Simulation summary

Be2HgSSe2 (Cmc21) by DFT (PBEsol) => conduction-band effective mass 0.24 m₀
tetragonal rubidium tetrachloropalladate (No. 123) by optB88-vdW => conduction-band effective mass 1.04 m₀
tetragonal ordered KCaP0.5As0.5 (No. 99) by DFT (PBEsol) => conduction-band effective mass 0.26 m₀
Cs2MgI4 (I4/mmm) by DFT-LDA => conduction-band effective mass 0.40 m₀
orthorhombic LaInSe2 (No. 31) by r2SCAN meta-GGA => conduction-band effective mass 2.24 m₀
triclinic phosphorus trichloride (No. 2) by rVV10 => conduction-band effective mass 0.99 m₀
orthorhombic InBNAs (No. 38) by AK13 => conduction-band effective mass 0.36 m₀
monoclinic gallium niobate (No. 13) by optPBE-vdW => conduction-band effective mass 1.10 m₀